With r2SCAN, we obtain for TiV2Cr in P4/mmm, #123 a formation enthalpy of 0.1 eV per atom. Calculations on Na2TiO2F in C2/m, #12 with r2SCAN+U yield a formation enthalpy of -2.8 eV per atom. With r2SCAN, we obtain for YMg14Sn in Amm2, #38 a formation enthalpy of -0.1 eV per atom. Calculations on Y3CrAl3Ge2 in P-62m, #189 with r2SCAN yield a formation enthalpy of -0.7 eV per atom. With r2SCAN, we obtain for Y3PdSn3Ge2 in P-62m, #189 a formation enthalpy of -0.7 eV per atom. With r2SCAN, we obtain for Cu2HfTe2S in C2/m, #12 a formation enthalpy of -0.7 eV per atom. Calculations on Ta2Mn3Ru in P63/mmc, #194 with r2SCAN yield a formation enthalpy of -0.2 eV per atom. Calculations on Sr2As in Pnnm, #58 with r2SCAN+rVV10 yield a formation enthalpy of -1.0 eV per atom. Calculations on Cs2NdNpO6 in Fm-3m with r2SCAN yield a formation enthalpy of -2.8 eV per atom. With r2SCAN, we obtain for Mg2Ir2Zn3 in C2/m a formation enthalpy of -0.3 eV per atom. Calculations on Y2BiP in R-3m, #166 with r2SCAN+rVV10 yield a formation enthalpy of -1.5 eV per atom. With r2SCAN, we obtain for LaY4Mg5 in P4/mmm, #123 a formation enthalpy of -0.1 eV per atom.